Simulation summary

monoclinic LaCu<sub>2</sub>F<sub>6</sub>(110) slab (C2/m), thickness t = 7.4 Å
functional: HSE06
valence band maximum below the vacuum level: 5.2 eV

orthorhombic RuIr(001) slab (Pmma), thickness t = 14.1 Å
functional: r2SCAN
calculated E<sub>gap</sub>: 0.0 eV

hexagonal Y<sub>3</sub>PdZn<sub>3</sub>Si<sub>2</sub>(10-10) slab (P-62m), thickness t = 17.6 Å
functional: r2SCAN+SOC
density of states N(E) averaged over approximately E<sub>F</sub> ± 0.2 eV: 0.421 states/eV per atom

cubic MgAg<sub>2</sub>In (Fm-3m)
functional: PBEsol
density of states N(E) averaged over approximately E<sub>F</sub> ± 0.4 eV: 0.238 states/eV per atom

FeCoPt (I4mm), (100) surface, 5.3 Å film
functional: HSE06
remark: doubtful: it includes the strain energy of another functional's geometry
surface energy γ: 1.7 J/m2

rhombohedral Ti<sub>3</sub>Nb<sub>2</sub>Al<sub>2</sub>C<sub>3</sub> (R3m)
functional: AM05
remark: doubtful: it includes the strain energy of another functional's geometry
heat of formation: -0.8 eV/atom

cubic Hf<sub>2</sub>FeIr (Fm-3m), Zr<sub>Hf</sub>, 1 in every 16 substituted
functional: PBEsol
density of states N(E) averaged over approximately E<sub>F</sub> ± 0.4 eV: 0.572 states/eV per atom
near-E<sub>F</sub> spin polarization: 38.13 %
M<sub>tot</sub> per cell: 7.386 μ_B
maximum atom-resolved spin moment: 1.278 μ_B

MoReS4 (Pm), sheet, 1 layer
functional: optPBE-vdW
valence band maximum below the vacuum level: 4.9 eV

Ni6Cu5Al (Immm)
functional: r2SCAN
remark: doubtful: it includes the strain energy of another functional's geometry
heat of formation: -0.1 eV/atom

SrAg2SiSSe3 (P1), neutral Se vacancy (site 3 of 3), 32-atom cell, from the pure elements
functional: r2SCAN
E<sub>form</sub>: 2.1 eV

monoclinic IrCu(100) slab (C2/m), thickness t = 10.7 Å
functional: HSE03
workfunction: 5.0 eV

tetragonal Zr<sub>8</sub>Au (I4/mmm)
functional: PET-MAD-S 1.6 (machine-learned potential)
remark: doubtful: it relaxed to a cell whose proportions differ from the given one's by over 8%
heat of formation: -0.1 eV/atom

RuPtAl2 (P4/mmm), Ni substituting for Pt, 1 in 8
functional: optPBE-vdW
remark: doubtful: it includes the strain energy of another functional's geometry
energy of substitution: 0.8 eV

hexagonal LiBaBi(11-20) slab (P6<sub>3</sub>/mmc), thickness t = 5.0 Å
functional: r2SCAN
calculated minimum vertical band gap: 0.821 eV

triclinic Mg<sub>2</sub>CuAs<sub>2</sub>O<sub>8</sub> (P-1)
functional: HSE06
calculated max. energy gap near E<sub>F</sub>: 4.137 eV
calculated electronic gap between occupied and empty levels: 4.137 eV
maximum atom-resolved spin moment: 0.770 μ_B

monoclinic HfS<sub>2</sub>Br<sub>2</sub> (C2/m), two-dimensional (2D) nanosheet, 2-layer-thick film
functional: rev-vdW-DF2
valence band maximum below the vacuum level: 6.2 eV

Sc4AgIn2Ga (R-3m), (10-10) surface, 7.0 Å film
functional: r2SCAN
surface energy γ: 1.3 J/m2

tetragonal Cs<sub>2</sub>AuH<sub>5</sub>(100) slab (I4mm), thickness t = 12.4 Å
functional: WC
valence band maximum below the vacuum level: 3.1 eV

rhombohedral tantalum disulphide (R-3m), Mn<sub>Ta</sub>, 1 in every 8 substituted
functional: r2SCAN
remark: doubtful: it includes the strain energy of another functional's geometry
energy of substitution: 1.1 eV

tetragonal LaCoBN(100) slab (P4/nmm), thickness t = 9.2 Å
functional: HSE06
remark: doubtful: it includes the strain energy of another functional's geometry
surface energy γ: 2.0 J/m2

trigonal Co<sub>2</sub>Ag(10-11) slab (P-3m1), thickness t = 6.7 Å
functional: PBEsol
surface energy γ: 1.7 J/m2

monoclinic TiVO<sub>4</sub> (C2/m)
functional: PET-OMat-S (machine-learned potential)
remark: without LO-TO splitting
highest Γ-point phonon frequency: 817 cm-1

Zn2Ga3Al6 (R-3m), neutral Ga-on-Zn antisite, 44-atom cell
functional: PBEsol
density of states N(E) averaged over approximately E<sub>F</sub> ± 0.4 eV: 0.369 states/eV per atom

hexagonal MoNiAs(10-10) slab (P-62m), thickness t = 15.5 Å
functional: r2SCAN
nearest-neighbor distance averaged over all atoms: 2.354 Å
slab thickness between the outermost nuclei: 14.56 Å
minimum distance between any two atoms: 2.246 Å

TaAu2Cu (P4mm)
functional: PBEsol
C<sub>13</sub>: 167.6 GPa
C<sub>33</sub>: 215.2 GPa
C<sub>44</sub>: 72.80 GPa
Poisson's ratio from the Hill-averaged bulk and shear moduli: 0.383
speed of sound (longitudinal, polycrystalline): 3.850 km s⁻¹
aggregate shear-wave velocity V<sub>S</sub>: 1.679 km s⁻¹

cubic Cr<sub>2</sub>AuSe<sub>4</sub> (Fd-3m), P<sub>Se</sub>, dopant: P, 6.25%
functional: PBEsol
density of states N(E) averaged over approximately E<sub>F</sub> ± 0.4 eV: 0.406 states/eV per atom
near-E<sub>F</sub> spin polarization: 56.31 %
M<sub>tot</sub> per cell: 20.53 μ_B
maximum atom-resolved spin moment: 2.747 μ_B

Cu<sub>2</sub>Sb<sub>2</sub>S<sub>5</sub>, Sn<sub>Sb</sub> in a sheet, 1 in every 8 substituted
functional: r2SCAN
average nearest-neighbor distance at the 3-coordinate dopant site: 2.506 Å

hexagonal Ni<sub>2</sub>SnSb(11-20) slab (P-6m2), thickness t = 3.9 Å
functional: r2SCAN
remark: doubtful
density of states N(E) averaged over approximately E<sub>F</sub> ± 0.2 eV: 0.448 states/eV per atom

Pb3Sn3S2Se4 (P-3m1)
functional: PBEsol
K<sub>0</sub>: 57 GPa

Si6CGe5 (C222), Ga substituting for Si (next to 1 C), 1 in 12
functional: r2SCAN
energy of substitution: 0.1 eV

tetragonal W<sub>3</sub>Mo (P4/mmm), W<sub>Mo</sub><sup>0</sup>, cell size N<sub>atoms</sub> = 32
functional: PBEsol
density of states N(E) averaged over approximately E<sub>F</sub> ± 0.4 eV: 0.511 states/eV per atom

monoclinic K<sub>2</sub>Rh<sub>2</sub>Se<sub>3</sub>S (Cm)
functional: PBEsol
remark: doubtful
electron effective mass: 0.51 m_0